| compound | space group | case | functional | remark | result |
|---|---|---|---|---|---|
| SnO2 (P42/mnm) with H on 1.56% of the O sites (8.6×10²⁰ cm⁻³) | - | periodic array of neutral dopants, at the undoped r2SCAN lattice, site symmetry mm2 | r2SCAN | not checked against measurements | average first-shell distance around hydrogen 2.136 Å; minimum nearest-neighbour distance of H 2.129 Å; max. H NN distance 2.139 Å; shift of H away from its nominal lattice site 0.00 Å; average distance from the original host atom to its nearest neighbors before substitution 2.064 Å |
| monoclinic (P21/c) ZrO2 with La on 6.25% of the cation sites, compensating vacancies on 1.56% of the O sites and uncompensated vacancies on 1.56% of the O sites | - | stress-free, one quasi-random Zr30La2O62 cell | PBEsol | not checked against measurements | theoretical bandgap (counting any defect levels) 0.31 eV |
| w-AlN | - | substitutional Si impurity at the Al site, charge +1, atom: N with 1 Si at 1.78 Å and 3 Al at 1.94 to 1.95 Å, 1.8 Å from the defect | r2SCAN | - | ground-state partial charge on nitrogen from Bader analysis -2.38 e; defect-induced change in the Bader charge on nitrogen 0.02 e |
| Mo(CH2CHCH2)(ads) → Mo(CH2CCH2)(ads) + H(ads) on the Mo(111) surface | - | - | RPBE//rev-vdW-DF2 | this method puts whole depositions too far uphill | reaction energy at infinite separation of the adsorbed species 0.15 eV |
| Si(100)-(2×1), with one NH2 and one H on each dimer, and every NH2 on the same side of the row | - | band of the antisymmetric N-H stretch of NH2 bonded to Si (4 modes per cell) at the reacting site before the step N-H* + HfCl4 → N-HfCl3* + HCl, 1.2 nm² cell | PBEsol | - | avg. bond length (stretching bonds) 1.024 Å |
| 5-layer stack of WSe2 in AbA BcB CaC AcA CbC stacking | - | sites lettered from the bottom, anions in capitals | HSE06 on r2SCAN+rVV10 geometries | not checked against measurements | vacuum-aligned CBM at fractional position 0.53 along Γ→K (top-side vacuum reference) -3.670 eV; fraction of the CBM probability density in layer 1 from the bottom 16 %; fraction of the CBM probability density in layer 2 from the bottom 30 %; fraction of the CBM probability density in layer 3 from the bottom 30 %; fraction of the CBM probability density in layer 4 from the bottom 20 %; fraction of the CBM probability density in layer 5 from the bottom 4 % |
| Ru | P6_3/mmc | self-supporting film (orientation (10-10), thickness 1.17 nm), 10 atomic layers, both faces Ru-terminated and cut 0.78 Å above the next layer, with 8.7 N atoms/nm² adsorbed in an ordered layer on the top face, 300 K, current along [1-210] | r2SCAN | not checked against measurements; magnetic here, unlike the bulk, perhaps spuriously; functionals differ widely on its moments | Sharvin conductance per width GSh/W at a Fermi-level offset of -0.2 eV 16.6 G₀/nm; Sharvin conductance per width GSh/W at a Fermi-level offset of -0.1 eV 17.1 G₀/nm; Sharvin conductance per width GSh/W at a Fermi-level offset of +0.1 eV 18.2 G₀/nm; Sharvin conductance per width GSh/W at a Fermi-level offset of +0.2 eV 19.0 G₀/nm |
| gas-phase cleavage of the parent ion TeCl(SH)⁺ into the fragment ion Te(SH)⁺ and atomic Cl | - | - | ωB97M-V//ωB97X-D3(BJ) | not checked against measurements; a ground state's spin is unsure | 0 K dissociation energy 2.52 eV |
| the gas-phase dissociation GeCp(OH) → Ge(OH) + Cp | - | - | CCSD(T)//ωB97X-D3(BJ) | not checked against measurements | bond dissociation energy D_0 2.84 eV |
| a single Co adatom on Cu(100) with Mn in a quarter of its top layer | - | - | PBEsol | the added element's arrangement is assumed | shortest adatom–Mn bond length at the global-minimum site 2.22 Å; Δz from the clean surface's topmost atom, at the most stable binding site 1.32 Å; Bader charge in the most favourable adsorption site -0.06 e; adatom spin moment magnitude (Hirshfeld) at the preferred adsorption site 1.81 Bohr magnetons |
| the gas-phase dissociative ionization e⁻ + SeBr3 → SeBr2⁺ + Br + 2 e⁻ | - | - | ωB97M-V//ωB97X-D3(BJ) | not checked against measurements | thermodynamic threshold energy at 0 K 9.50 eV |
| an adatom of Sn on free-standing monolayer GaS | - | - | dielectric-dependent range-separated hybrid r2SCAN | - | thermodynamically stable charge state with the Fermi level at mid-gap 1 e; q_max (stable charge states) 2 e; lowest accessible stable charge state q -1 e |
| Hf1 O2 | Pca2_1 | hafnium–oxygen divacancy, charge -3, spin 1/2, on the O site with 3 Hf at a mean 2.10 Å, about C1 symmetry, nucleus: O with 4 Hf at 2.07 to 2.25 Å, 5.41 Å from the atom with the most spin | r2SCAN on HSE06 geometries | the electron may be partly the host's own; in a test radical the isotropic part was over 25% off the all-electron value | ¹⁷O isotropic hyperfine coupling constant -16.6 MHz; ¹⁷O axial hyperfine parameter b with A∥ = a + 2b -2.07 MHz |
| methylated amorphous SiO2 with 2.8 Si-CH3/nm² and 1.4 OH/nm² (model of SiOCH) | - | dicarbonyl(methylcyclopentadienyl)(nitrosyl)molybdenum adsorbed, 1.45 nm² cell, gas at 10 Pa | transition-state theory on ωB97M-V//r2SCAN+rVV10 | not checked against measurements; one patch of a glass that a learned potential made; the slab may have a lower form | log10 of the equilibrium site occupancy (fraction of sites) by the intact molecule at 250 °C, neglecting reactions -6.5 |
| gaseous CdI2 | - | name: cadmium diiodide | CCSD(T)//ωB97X-D3(BJ) | - | vertical ionization energy 9.51 eV |
| a free-standing (100) film of 6 cation layers cut from body-centred tetragonal (P42/mnm) ZnO | - | indexed on a 5.5 × 5.5 × 3.3 Å cell, bare | one-shot HSE06 on r2SCAN+rVV10 orbitals and geometries | not checked against measurements; the k-mesh can miss a band edge | electron affinity measured from the bulk EC to the mean of the two surface vacuum levels 4.57 eV |
| CsCl-type PdAl | - | r2SCAN structure | LAK + Boltzmann transport with a constant mean free path | the same calculation in r2SCAN missed its lab check | apparent carrier density 1/(e·abs(⟨RH⟩)) at 295 K 9.28 ×10²² cm⁻³; Hall mobility at 295 K divided by the mean free path in nm 0.828 cm² V⁻¹ s⁻¹ |
| the aqueous conversion of [Ga(C3H10N2)(H2O)4]³⁺ (octahedral, singlet, ligand bound by 2 amine N) to [Ga(C3H11N2)(OH)(H2O)4]³⁺ (octahedral, singlet, ligand bound by 1 amine N, protonated at amine N) | - | balanced by liquid water; ligand, in any protonation state: 1,3-diaminopropane | ωB97M-V/SMD//B3LYP-D4 with 12 explicit outer waters and a learned potential's vibrations | not checked against measurements; unsure by about 10 kJ/mol | ΔG⦵ at 25 °C 9.0 kJ/mol |
| non-crystalline In–Ga–Zn oxide with [In]:[Ga]:[Zn] = 2:1:1 | - | O atom (bonded to 2 In, 1 Ga and 1 Zn; 3.01 Å from the defect) at interstitial H (charge +1; as a hydroxyl; nearest metals In at 2.5 Å, Ga at 2.7 Å, In at 2.7 Å, In at 2.8 Å and In at 3.1 Å) | HSE06 on r2SCAN geometries | such values missed their lab check; a learned potential made the glass | ¹⁷O quadrupolar coupling constant C_Q -3.90 MHz |
| gaseous In(EtCp)Me2 | - | name: (ethylcyclopentadienyl)dimethylindium | binary-encounter-Bethe (BEB) theory on Hartree-Fock orbitals with an ωB97M-V threshold | not checked against measurements | kiz (Maxwellian, Te = 2 eV) 1.2e-15 m³/s; kiz (Maxwellian, Te = 3 eV) 7.4e-15 m³/s; kiz (Maxwellian, Te = 5 eV) 4e-14 m³/s; kiz (Maxwellian, Te = 10 eV) 1.9e-13 m³/s |
| Si-N bond breaking by F⁻(aq) in SiCN modeled as a Si(CH3)(NH2)2-NHSiH3 cluster | - | 3 further explicit waters, etchant at 1 mol/L, associative path | LC-ωPBE-D3(BJ)/SMD//B3LYP-D4 | this method missed its lab check | G(reactant complex) − G(separated reactants) at 25 °C 27.2 kJ/mol; G_rel of the 1st TS (forming Si–F bond, 25 °C, zero at separated reactants) 75.1 kJ/mol; Gibbs free energy of the first intermediate (adduct) relative to the separated reactants at 25 °C 66.6 kJ/mol; ΔG(separated reactants → TS2) at 25 °C (H transfer) 94.3 kJ/mol; ΔG(separated reactants → adduct Int2) at 25 °C 85.2 kJ/mol; Gibbs energy ΔG of the post-reactive complex relative to the reactants at infinite separation (25 °C) 65.6 kJ/mol |
| the gas-phase dissociative electron attachment e⁻ + Nb(OH)3 → Nb(OH)2⁻ + OH | - | - | PBE0-D3(BJ)//ωB97X-D3(BJ) | not checked against measurements; a ground state's spin is unsure | thermodynamic threshold energy at 0 K 3.96 eV |
| α-AlF3(01-12), 5c site | - | reaction AlCl3* → Al vacancy + AlCl3(g) at a top Al atom (originally bonded to 5 F), 1.92 nm² cell | r2SCAN+rVV10 | not checked against measurements; a state may be metastable | desorption energy of the etching product 3.10 eV |
| MoS2 (5 ML, AbA BcB AbA BaB AcA stacking) | - | sites lettered from the bottom, anions in capitals | rev-vdW-DF2 with spin-orbit coupling | not checked against measurements | change in average atomic-site electrostatic potential from layer 1 to layer 2 (numbered from the bottom up) -51.1 mV; change in average atomic-site electrostatic potential from layer 2 to layer 3 (numbered from the bottom up) 59.9 mV; change in average atomic-site electrostatic potential from layer 3 to layer 4 (numbered from the bottom up) -0.1 mV; change in average atomic-site electrostatic potential from layer 4 to layer 5 (numbered from the bottom up) -69.7 mV |